We ran r2SCAN with HSE06 band edges on a hafnium disilicide/silicon(110) stack, with interfacial Se (remark: this method failed its lab check) and found that its electron Schottky barrier is 0.33 eV and its hole Schottky barrier is 0.79 eV.

When a-Ga<sub>0.6</sub>In<sub>0.4</sub>O<sub>1.5</sub> in contact with gallium nitride is calculated with r2SCAN with hybrid band edges (remark: a learned potential made the glass; this method failed a lab check: barrier for electrons), the electron tunneling barrier is -0.774 eV.